Simulation summary

HISS predicts that a sheet of orthorhombic ZrSnS4 (Pmc21, no. 26) (2 monolayers) has an electron affinity of 6.14 eV. HSE06 predicts that a sheet of Bi2STeI2 (remark: doubtful) has an electron affinity of 4.64 eV. r²SCAN gives a neutral Se-site vacancy (site 1 of 2) in a sheet of ReSeTe (36 atoms per supercell) an electron affinity of 4.31 eV. GGA-PBEsol gives a trigonal CsYMnBr6(11-20) slab (P312, no. 149) (10.5 Å thick) an electron affinity of 3.64 eV. r²SCAN gives a monoclinic Na4GaI5(100) slab (C2/m, no. 12) (13.1 Å thick) an electron affinity of 1.84 eV. r2SCAN+D3(BJ) predicts that a sheet of orthorhombic WMoS3Se (Pmn21, no. 31) (2 monolayers) (remark: doubtful) has an electron affinity of 4.64 eV. HSE06+D3 predicts that a sheet of trigonal GaTeSiAs (P3m1, no. 156) (3 monolayers) (remark: doubtful) has an electron affinity of 4.65 eV. vdW-DF3-opt2 gives an orthorhombic KNa2P(010) slab (Pmmn, no. 59) (6.4 Å thick) an electron affinity of 2.58 eV. HSE06 gives a monoclinic BaSn5Te6(010) slab (C2/m, no. 12) (13.6 Å thick) an electron affinity of 4.20 eV. r2SCAN+rVV10 gives a monoclinic Ca2Nb2O7(110) slab (C2/m, no. 12) (5.5 Å thick) an electron affinity of 2.73 eV. PBEsol+D3 predicts that a sheet of monoclinic Bi2Sb4SeTe8 (Cm, no. 8) (1-layer slab) (remark: doubtful) has an electron affinity of 4.29 eV. TASK gives a (001) film of CaMgS2 (~8 Å thick, indexed on the ordered crystal's axes, outermost Mg replaced by Cd) an electron affinity of 1.43 eV.